First-principles data

r²SCAN molecular dynamics run on uncovered Cu(111) substrate, one impact of a neutral 50 eV Ar atom, 75° off normal, 0 K slab, initial line of flight 1.76 and 1.16 Å from two Cu atoms of the top layer, depth z positive into the slab from the outermost host atom (remark: one trajectory, not a mean) finished: E_kin of the slab at 26 fs = 0.00 eV, E_kin of the slab at 30.1 fs = 0.00 eV, E_kin of the slab at 59.8 fs = 0.26 eV, E_kin of the slab at 67.6 fs = 0.67 eV, E_kin of the slab at 85.8 fs = 1.08 eV, E_kin of the slab at 115.8 fs = 0.59 eV
r²SCAN molecular dynamics run on uncovered Al(111) substrate, one impact of a neutral 25 eV Ar atom, normal incidence, aimed 0.1 Å from the topmost Al atom, impact parameters 0.10 Å to top-layer Al and 1.54 Å to Al lying 2.5 Å below the top, slab temperature 0 K, depth measured from the topmost host atom (negative above it) (remark: one trajectory, not a mean) finished: E_kin of the slab at 326.1 fs = 4.27 eV
r²SCAN molecular dynamics run on Si(100)-(2×1), with one H on each dimer atom, one impact of a neutral 15 eV Ar atom, incident along the normal, on a line that passes 1.92 Å from Si 1.2 Å below the top and 0.14 Å from Si 2.5 Å below the top, slab at 0 K, depths below the host's highest atom, negative above it (remark: one trajectory, not a mean) finished: E_kin of the slab at 1.3 fs = 0.00 eV, E_kin of the slab at 8.9 fs = 0.00 eV, E_kin of the slab at 16.6 fs = 0.01 eV, E_kin of the slab at 24.3 fs = 0.01 eV, E_kin of the slab at 32.4 fs = 0.09 eV, E_kin of the slab at 41.7 fs = 0.88 eV
r²SCAN molecular dynamics run on substrate-free single-layer h-BN, one impact of a neutral 25 eV Ne atom, perpendicular incidence, target point 0.1 Å from the highest B, line 0.10 Å from the top B atom and 1.38 Å from the top N atom, substrate at 0 K, depth zero at the host's highest atom and negative above it (remark: one trajectory, not a mean) finished: E_kin of the slab at 0.8 fs = 0.00 eV, E_kin of the slab at 5 fs = 0.00 eV, E_kin of the slab at 9.3 fs = 0.01 eV, E_kin of the slab at 14.5 fs = 1.29 eV, E_kin of the slab at 16.4 fs = 5.09 eV, E_kin of the slab at 34.2 fs = 11.78 eV
r²SCAN molecular dynamics run on amorphous HfO2 with 6.7 OH per nm², one impact of a neutral 25 eV Ar atom, incident along the normal, on a line that passes 1.81 Å from H 0.8 Å below the top and 1.95 Å from O 1.2 Å below the top, slab at 0 K, depths below the host's highest atom, negative above it (remark: the total energy wasn't well conserved; one trajectory, not a mean; a learned potential made the glass) finished: E_kin of the slab at 1.2 fs = 0.00 eV, E_kin of the slab at 7.1 fs = 0.00 eV, E_kin of the slab at 13 fs = 0.02 eV, E_kin of the slab at 19 fs = 0.20 eV, E_kin of the slab at 25.1 fs = 0.60 eV, E_kin of the slab at 31.2 fs = 0.45 eV
r²SCAN molecular dynamics run on bare germanium (100) with p(2×2) dimer buckling, one impact of a neutral 15 eV Ar atom, impinging normally, impact parameters 1.00 Å (Ge, 1.6 Å below the top) and 1.57 Å (Ge, 3.0 Å below the top), slab 0 K, depth below the host's uppermost atom, negative if above (remark: one trajectory, not a mean) finished: E_kin of the slab at 44 fs = 2.66 eV, E_kin of the slab at 56.1 fs = 4.23 eV, E_kin of the slab at 79.5 fs = 4.31 eV, E_kin of the slab at 135.7 fs = 3.63 eV, E_kin of the slab at 180.7 fs = 2.04 eV, E_kin of the slab at 210.6 fs = 2.15 eV
r²SCAN molecular dynamics run on amorphous SiO2 with 1.4 free OH per nm², one impact of a neutral 25 eV H atom, incident along the normal, on a line that passes 0.34 Å from O 0.6 Å below the top and 1.46 Å from Si 1.2 Å below the top, slab at 0 K, depths below the host's highest atom, negative above it (remark: one trajectory, not a mean; a learned potential made the glass) finished: E_kin of the slab at 88.9 fs = 2.06 eV
r²SCAN molecular dynamics run on bare TiN(100), one impact of a neutral 50 eV Ar atom, incident along the normal, aimed at a point 0.1 Å from the highest Ti atom, on a line that passes 0.10 Å from Ti 0.2 Å below the top and 0.10 Å from N 2.2 Å below the top, slab at 0 K, depths below the host's highest atom, negative above it (remark: one trajectory, not a mean) finished: E_kin of the slab at 30.2 fs = 31.37 eV, E_kin of the slab at 46.9 fs = 23.78 eV, E_kin of the slab at 61.9 fs = 13.98 eV, E_kin of the slab at 75.8 fs = 12.49 eV, E_kin of the slab at 90.8 fs = 10.93 eV, E_kin of the slab at 106.1 fs = 12.71 eV
r²SCAN molecular dynamics run on single free layer of graphene, one impact of a neutral 25 eV Cl atom, 0° off-normal, 0 K slab, initial line of flight 1.10 and 1.11 Å from two C atoms of the top layer, depth z positive into the slab from the outermost host atom (remark: one trajectory, not a mean) finished: E_kin of the slab at 0.8 fs = 0.00 eV, E_kin of the slab at 6 fs = 0.00 eV, E_kin of the slab at 11.3 fs = 0.03 eV, E_kin of the slab at 17.7 fs = 0.78 eV, E_kin of the slab at 23.3 fs = 3.93 eV, E_kin of the slab at 26.9 fs = 7.38 eV
r²SCAN molecular dynamics run on (0001) surface of β-Si3N4 bearing 6.0 NH2 and 6.0 NH per nm², with 4.0 NH2 per nm² replaced by F, one impact of a neutral 50 eV Ar atom, normal incidence (θ = 0°), target point 0.1 Å from the highest Si atom, passing 0.54 Å from H 0.8 Å above the top and 0.95 Å from N at top level, slab held at 0 K, depth below the uppermost host atom (negative values above it) (remark: one trajectory, not a mean) finished: E_kin of the slab at 166.9 fs = 12.60 eV, E_kin of the slab at 328.8 fs = 6.63 eV
r²SCAN molecular dynamics run on pristine amorphous Al2O3 surface, one impact of a neutral 50 eV Ar atom, normally incident, aimed 0.79 Å from O at depth 0.6 Å and 0.88 Å from Al at depth 1.2 Å, substrate temperature 0 K, depths relative to the highest substrate atom, negative above it (remark: one trajectory, not a mean; a learned potential made the glass) finished: E_kin of the slab at 198.9 fs = 16.61 eV